Computed values

Q: What does hybrid DFT (HSE06) give for SnNa2F4 (C2/c)?
A: The theoretical direct gap Eg^dir is 5.54 eV, the theoretical band gap with SOC is 5.36 eV and the theoretical minimum vertical band gap in the presence of SOC is 5.53 eV.

Task: estimate the hybrid DFT (HSE06) result for Pb3GaCl7 (C2/m).
Answer: theoretical direct gap Eg^dir 4.28 eV, theoretical band gap with SOC 3.44 eV and theoretical minimum vertical band gap in the presence of SOC 3.73 eV